DFT results

r2SCAN+rVV10//rev-vdW-DF2 predicts that Ru(acac)2(CO)2 adsorbed on Ru(10-15) precovered with 8.9 H per nm² (1.69 nm² cell, acac: acetylacetonate) (remark: the same calculation in rev-vdW-DF2 missed its lab check on clean surfaces) has an Ead (negative = bound) of -3.25 eV.
optB88-vdW//rev-vdW-DF2 predicts that MoCl5(ads) on Al-precovered Mo(110) with an Al areal density of 14.3 × 10^14 cm⁻² (in-plane cell area 1.12 nm²) (remark: the same calculation in rev-vdW-DF2 missed its lab check on clean surfaces; it may split as it lands) has an Ead (negative = bound) of -4.25 eV.
rev-vdW-DF2 predicts that CH3CH2OH adsorbed on the Ir(111) surface precovered with 2.9 × 10^14 CH2CHCH2/cm² (in-plane cell area 1.03 nm²) (remark: this method missed its lab check on clean surfaces) has an Ead (negative = bound) of -0.57 eV.